First-principles data

We ran r2SCAN+rVV10 on the 180° domain wall on (110) in polar orthorhombic (Pca21) Hf0.5Zr0.5O2 (with the tetragonal pattern kept and the polar layers in register, cations ordered in planes that alternate along c) and found that its mean bond length of Zr (inside a domain) is 2.160 Å, its mean bond length of Hf (at the wall) is 2.180 Å, its mean bond length of Hf (at the moving wall's transition state) is 2.180 Å and its mean bond length of Zr (at the moving wall's transition state) is 2.170 Å.